Calculated properties

Compound & System & Theory & Remark & Mean harmonic wavenumber weighted by IR intensity [cm⁻¹] \\
\hline
Q³ α-cristobalite SiO2(101) surface (4.9 SiOH nm⁻²) & band of the Si-O stretch of OH bonded to Si (2 modes per cell) at the reacting site after the step Hf-O-H* + GaMe3 → Hf-O-GaMe2* + CH4 (earlier: HfCl4 binds at O-H and loses Cl as HCl, then H2O replaces the grafted group's Cl with OH, releasing HCl (three times)), 1.6 nm² per periodic cell & DFT (PBEsol) & such values missed their lab check in r2SCAN+rVV10; the product may have lower forms & 938 \\